DFT results

1. Sc5MgOs4 in R-3m: r2SCAN meta-GGA density 9.74 g/cm³, energy above competing phases 54 meV/atom, cohesive energy 5.75 eV/atom, states at Fermi level 0.68 per eV per atom
2. Pt<sub>5</sub>P<sub>5</sub>HS<sub>5</sub>Cl<sub>2</sub> in Pc: Meep, on r²SCAN with the gap of HSE06 wire-grid extinction ratio at 248 nm 44.5 dB, wire-grid transmittance at 248 nm 42 %
3. K<sub>2</sub>TaSbO<sub>6</sub> in P4/mmm: r2SCAN meta-GGA net magnetic moment 0.00 μB per atom
4. Sr3IrO6 in P21/c, (001) surface: r2SCAN meta-GGA surface energy 1.07 J/m²
5. yttrium monocarbide in I4<sub>1</sub>/amd: r2SCAN meta-GGA net magnetic moment 0.00 μB per atom
6. Sc<sub>3</sub>AsSe<sub>2</sub> in Immm: r2SCAN meta-GGA formation energy -1.78 eV per atom
7. CaGa<sub>2</sub>P<sub>2</sub> in P6<sub>3</sub>/mmc: HSE06 hybrid DFT net magnetic moment 0.00 μB per atom
8. AuSiAs in R3m, (01-12) surface: r2SCAN meta-GGA (remark: may be polar) surface energy 0.80 J/m²
9. Ti<sub>3</sub>O<sub>4</sub> in Pnma: r²SCAN+U bulk modulus 193 GPa
10. LaHfN2 in R-3m: r²SCAN, from the optical spectrum plasma energy of the free electrons 5.30 eV
11. Cs<sub>4</sub>BaP in P4/nmm, (102) facet: r2SCAN meta-GGA surface energy 0.12 J/m²
12. Zr3Al3N in Fd-3m: r2SCAN meta-GGA net magnetic moment 0.00 μB per atom
13. Li<sub>4</sub>B<sub>3</sub>C<sub>5</sub> in Cmm2: r2SCAN meta-GGA density 2.27 g/cm³, energy above competing phases 14 meV/atom, cohesive energy 5.58 eV/atom, states at Fermi level 0.08 per eV per atom
14. TmCuMgS<sub>3</sub> in R3m, temperature: 300: r²SCAN+rVV10 lattice thermal conductivity along c at 300 K by the Boltzmann equation in r2SCAN 3.48 W/(m K)
15. beryllium oxide in F-43m: r²SCAN+rVV10 net magnetic moment 0.00 μB per atom
16. MAX-phase Zr<sub>2</sub>InN: r²SCAN+rVV10 density 7.46 g/cm³, energy above competing phases -15 meV/atom, cohesive energy 6.12 eV/atom, states at Fermi level 0.40 per eV per atom [measured: density 7.53 g/cm³ (theoretical density from lattice parameters)]